Calculated properties

1. BaNiO3 (barium nickelate) (P6_3mc, no. 186), +3% strain applied along the [11-20] axis: r2SCAN (remark: doubtful) calculated E_gap 1.7 eV
2. RbPtO6I (P312): PBEsol bulk elastic modulus 56 GPa
3. ZnAl2Se3S (Cm, no. 8): PBEsol average electron effective mass 0.23 m_e
4. CaMgBiCl (R-3m, no. 166): PBEsol+D3(BJ) softest optical mode frequency at q = 0 (negative if unstable) 47.75 cm-1
5. Mo3Co3Al2 (R32), at 12 GPa: PBEsol volume 12 A^3/atom
6. BeCd2S2Se (Imm2, no. 44): r2SCAN calculated E_gap 1.7 eV
7. GaGeP (P3m1, no. 156): HSE06 volume 21 A^3/atom
8. Zr2Ni2GaSb (I-42d, no. 122): HSE06 calculated E_gap 0.7 eV
9. TaMn4Ru (F-43m): WC volume 12 A^3/atom
10. NbOCl2Br (C2/m), at 8 GPa: DD-r2SCANH calculated E_g^dir 3.307 eV
11. Mg2CdO3 (P4/nmm): r2SCAN formation energy from the elements -2.4 eV/atom
12. BaNb2O6 (barium metaniobate) (C2/m, no. 12): mBEEF formation energy from the elements -3.2 eV/atom